Simulation summary

LDA run on polar orthorhombic (Pca21) Hf0.5Zr0.5O2 with Ca on 6.25% of the cation sites and Nb on 12.5% of the cation sites, σ = 0, one Hf13Zr13Nb4Ca2O64 SQS supercell, coherent polarization reversal with polar/spacer layer exchange (remark: the same calculation in r2SCAN+rVV10 missed its lab check; real films switch at far lower fields) finished: intrinsic coercive field from max. dE/dP along the path, forward switching = 10.0 MV/cm, intrinsic coercive field from the maximum slope of the switching path, backward = 11.0 MV/cm